Simulation summary

Pb₂In₂STe₄ (space group R3m, #160), using the Pb₂Bi₂STe₄ cell parameters; r2SCAN+rVV10; lowest optical phonon at the zone centre (negative if imaginary): -35.67 cm⁻¹
FeTe₅ (space group C2/m, #12); HSE (remark: doubtful); volume: 31 Å³ per atom
ZnInAsSe (space group R3m), -0.5% biaxial strain in the (0001) plane; PBEsol+D3; energy relative to the unstrained cell: 0.475 meV/atom; mean in-plane stress, positive in tension: -0.613 GPa
MgHfIrGa (space group F-43m, #216); DD-r2SCANH; computed smallest direct gap: 1.710 eV
Mn₂FeSi (space group F-43m, #216); HSE (remark: not the ground state; doubtful); energy of formation: 0.1 eV per atom
Rb₂AsI₅ (space group I4mm, #107); HSE; computed smallest direct gap: 2.852 eV
Ge3Si2 (space group R-3m); GGA-PBEsol; lowest optical phonon at the zone centre (negative if imaginary): 51.50 cm⁻¹
BaSrBi₂O₂Te₃ (space group Cm, #8), using the BaSrBi₂O₂Se₃ cell parameters; GGA-PBEsol; lowest optical phonon at the zone centre (negative if imaginary): 54.29 cm⁻¹
Ga₂AlAsSb₂ (space group P3m1, #156); TM (remark: doubtful: the cell isn't fully relaxed); energy of formation: -0.1 eV per atom
AgAlSnTe₂S₂ (space group C2, #5); BEEF-vdW; volume: 30 Å³ per atom
ZrWPtS₆ (space group P3m1, #156); rVV10; lowest optical phonon at the zone centre (negative if imaginary): 25.87 cm⁻¹
NbMo₅ (space group P4/mmm, #123); PET-MAD-S 1.6 (machine-learned potential); bulk modulus: 168 GPa
CrRu₂Pb (space group R-3m, #166); SevenNet-l3i5 (machine-learned potential); elastic Debye temperature: 250.1 K
SrAlPt₂Sn (space group I-4m2, #119); SCAN; computed band gap: 0.0 eV
Ga2Sb (space group P63/mmc), +2.4% uniaxial strain along [0001]; LDA; density of states within about 0.2 eV of the Fermi level: 0.413 states/eV per atom
CdBe₂S₂Se (space group Imm2, #44); GGA-PBEsol; shear modulus (Hill average): 39.45 GPa; Young's modulus (Hill average): 101.1 GPa; Poisson's ratio (Hill average): 0.281; longitudinal speed of sound in a polycrystal: 5.530 km/s; transverse speed of sound in a polycrystal: 3.052 km/s